Calculated properties

Calculations on Mo3S5Te (Cm, monoclinic) with HSE06+D3(BJ) yield an energy of formation of -0.94 eV per atom. Calculations on Ta2NbN3 (tantalum niobium nitride) (P-62c, hexagonal) with DFT (PBEsol) yield an energy of formation of -1.34 eV per atom. With HISS, we obtain for BaPb2I6 (barium lead iodide) (R-3m, rhombohedral) a computed band gap of 3.16 eV. Calculations on YAu2Ge2 (yttrium gold germanide) (I4/mmm, tetragonal) (external pressure of 9 GPa) with r2SCAN meta-GGA (remark: without LO-TO splitting) yield a top optical phonon of 329 cm⁻¹. Calculations on PtF2Br2 (Cmmm, orthorhombic) with rVV10 (remark: without LO-TO splitting) yield a top optical phonon of 508 cm⁻¹. With DFT (PBEsol), we obtain for CaTiPt2Al intermetallic (I-4m2, tetragonal) a lowest optical phonon at the zone centre (negative if imaginary) of 104.9 cm⁻¹, a resistivity from phonons at 300 K (in the basal plane) of 49.72 μΩ cm, a resistivity from phonons at 300 K (along c) of 79.53 μΩ cm, an electron-phonon coupling constant λ of 0.508 and an electrons' mean free path at 300 K of 2.889 nm. With SevenNet-0+D3(BJ) (machine-learned potential), we obtain for Al2K2Se3Te (C2, monoclinic) an energy of formation of -1.03 eV per atom. With PET-OMAD-S (machine-learned potential), we obtain for MgAg2Te2 (magnesium silver telluride) (P-3m1, trigonal) a shear modulus (Hill average) of 19.73 GPa, a Young's modulus (Hill average) of 52.79 GPa, an elastic constant C11 of 74.75 GPa, an elastic constant C12 of 46.74 GPa, an elastic constant C13 of 39.13 GPa and an elastic constant C33 of 88.43 GPa. With HSE06 hybrid DFT, we obtain for Y6ZnAg intermetallic (I4/mmm, tetragonal) an energy of formation of -0.15 eV per atom. With r2SCAN meta-GGA, we obtain for LaIn4AgS8 (R3m) a volume of 24.4 Å³ per atom. Calculations on V6N (vanadium nitride) (P-31m, trigonal) (lattice fixed to that of Mn6N) with r2SCAN meta-GGA yield a density of states within about 0.2 eV of the Fermi level of 1.153 states/eV per atom. Calculations on MgZnSn2As4 (I-4) with MS1 yield a mean electron mass of 0.04 electron masses. With DFT (PBEsol), we obtain for TiNb3 intermetallic (Fm-3m, cubic) a density of states within about 0.2 eV of the Fermi level of 1.732 states/eV per atom, a mean Fermi velocity of 4.193 10⁵ m/s, a shear modulus (Hill average) of 25.04 GPa, a Young's modulus (Hill average) of 71.46 GPa, an elastic constant C11 of 221.2 GPa and an elastic constant C12 of 134.1 GPa. Experiment gives Ti0.25Nb0.75 (alloy, Im-3m) a Young's modulus of 104 GPa (298 K, dynamic impact). Calculations on Ca2AlNbO6 (I4/m) with optPBE-vdW yield a mean electron mass of 1.47 electron masses. Calculations on WPd3 intermetallic (I4/mmm, tetragonal) with PET-OMAD-S (machine-learned potential) (remark: without LO-TO splitting) yield a top optical phonon of 214 cm⁻¹. With DFT (PBEsol), we obtain for Pb2HfSnO6 (lead hafnium tin oxide) (R3, rhombohedral) a bulk modulus of 37 GPa.